Calculated properties

Cu2WS2Se2 [Cmm2]
functional: optB88-vdW
electron band mass: 1.01 m_0

Al6 As3 P1 Sb2 [No. 8]
functional: PBEsol
remark: doubtful
electron band mass: 0.12 m_0

Nb1 O7 Y3 [No. 63]
functional: WC
remark: doubtful
electron band mass: 1.82 m_0

Hf3 S8 Ti1 [No. 10]
functional: LDA
remark: doubtful
electron band mass: 0.67 m_0

delta-gallium(II) selenide, two-dimensional (2D) nanosheet, 1 layer
functional: r2SCAN+D3(BJ)-ATM
electron band mass: 0.17 m_0

gallium monosulfide [No. 187], two-dimensional (2D) nanosheet, 1 layer
functional: GLLB-SC
electron band mass: 0.55 m_0

Al5In3P4As4 [P1]
functional: RPBE
electron band mass: 0.35 m_0

Ge5 Si3 Sn2 [No. 5]
functional: PBEsol
remark: doubtful
electron band mass: 0.12 m_0

Al1 In1 N3 Sc1 [No. 44]
functional: PBE
remark: doubtful
electron band mass: 0.23 m_0

Cd2 Mg1 O6 Zn3 [No. 5]
functional: AM05
electron band mass: 0.13 m_0

CdI2-type hafnium disulphide, two-dimensional (2D) nanosheet, 2 layers
functional: r2SCAN+D3(BJ)
electron band mass: 0.46 m_0

Ga2 Ge1 O7 Si1 [No. 8]
functional: optB86b-vdW
electron band mass: 0.34 m_0

Zn2Sc3GaO8 [R-3m]
functional: r2SCAN+D3(BJ)
electron band mass: 0.35 m_0

Br1 Cs1 I1 Rb1 [No. 139]
functional: revPBE
electron band mass: 0.35 m_0

As2 Ca4 Se1 [No. 187]
functional: PBE
remark: doubtful
electron band mass: 0.19 m_0

Cs2 Ni2 Pd1 Se4 [No. 12]
functional: PBE
electron band mass: 0.96 m_0